First-principles data

OSG (SiCOH) with one methyl group per Si atom (modeled as Si22C22O33H66), one N2 molecule, site of lowest insertion energy in one supercell, nearest atom of the unperturbed glass 2.64 Å from its center, tightest contact N–H 2.56 Å by r2SCAN on r2SCAN+rVV10 geometries (remark: not checked against measurements; the glass is a bond-switching model) -> dissolution energy (referenced to the free gas, negative if favorable) -0.01 eV
amorphous Al2O3 film surface with an areal OH density of 7.2/nm², reaction O-H* + Ru(cymene)(chd) → O-Ru(chd)(cymene·H)* (Ru(cymene)(chd) = (1,3-cyclohexadiene)(p-cymene)ruthenium), 1.11 nm² supercell, gas pressure 10 Pa by transition-state theory on r2SCAN+rVV10 (remark: this method missed its lab check on sticking probabilities; a lower path may exist; an approximate top, which may be no true saddle; crowded by its periodic images; includes a surface proton's move; one patch of a glass that a learned potential made; the slab has a lower form) -> log10 of the prefactor of the reaction from the adsorbed state in s⁻¹ at 250 °C 12.3, log10 of the surface reaction rate constant relative to the adsorbed state, k in s⁻¹, T = 250 °C -7.6
gas-phase reaction MoOF4 + SiH3NHSiH3 → Mo(N(SiH3)2)(OH)F4, second reactant: a molecular model of an imide bridge; surface modeled: silicon nitride by ωB97M-V//ωB97X-D3(BJ) -> Eckart transmission coefficient for the highest-energy transition state at 100 °C 2.5, Eckart transmission coefficient for the highest-energy transition state at 200 °C 1.7, Eckart transmission coefficient for the highest-energy transition state at 300 °C 1.4, Eckart transmission coefficient for the highest-energy transition state at 400 °C 1.3
reaction cyclo[CH2CH2CH2CH2CHCH]* → cyclo[CH2CH2CH2CHCHCH]* + H* on Si-terminated C49-TiSi2(021) (axes a < c < b) by r2SCAN+rVV10//rev-vdW-DF2 (remark: the same calculation in rev-vdW-DF2 missed its lab check) -> forward barrier E_a,fwd, referenced to the adsorbed reactant 1.15 eV, E_TS relative to the gas-phase reactant -0.22 eV
atomic N overlayer on Si-terminated RhSi(011) in the MnP structure, with axes b < a < c, lateral cell area: 1.58 nm² by rev-vdW-DF2 (remark: the surface itself rearranges; at best metastable in rev-vdW-DF2) -> work function at an adsorbate density of 13.9 nm⁻² 5.61 eV, average Bader charge per adsorbate at a coverage of 13.9 nm⁻² -1.61 e
amorphous In-Zn-O with In:Zn = 1:5, O atom (bonded to 1 In and 3 Zn at 2.01 to 2.15 Å), sample 2, generated by quenching, no defect introduced by r2SCAN (remark: such values missed their lab check; a learned potential made the glass) -> ¹⁷O quadrupolar coupling constant C_Q -1.39 MHz, EFG tensor asymmetry 0.50
one Ga atom on free-standing graphene with a four-atom hole (one C and its three neighbours) whose 6 rim atoms each carry one H by RPBE on r2SCAN+rVV10 geometries (remark: not checked against measurements) -> through-plane migration barrier across the sheet from the landing site 1.54 eV
beta-silicon nitride, titanium atom occupying a silicon lattice site (TiSi), charge -2, spin 1, about Cs symmetry, nucleus: N with 3 Si at 1.72 to 1.76 Å, 3.25 Å from the atom with the most spin by HSE06 -> p-orbital spin population in the atom's PAW sphere 0.005 electrons